| crystal | symmetry | case | method | length of lattice vector a [Å] | b-axis length [Å] | cell parameter along the c axis [Å] | ρ [g/cm³] | average nearest-neighbor distance ⟨d_NN⟩ [Å] | shortest Bi–X distance (X in the first shell) [Å] |
|---|---|---|---|---|---|---|---|---|---|
| scandium bismuth oxide (ScBiO₃) | Cc | (001) biaxial strain, ε = -1.5% | PBEsol | 9.680 | 5.696 | 10.07 | 7.594 | 2.102 | 2.199 |